Computed values

Calculations on delafossite AgInO2 (uniaxially strained by -3% along [11-20], zero transverse strain) with r2SCAN yield an energy relative to the unstrained cell of 7.906 meV/atom and a uniaxial stress, positive in tension of -5.895 GPa.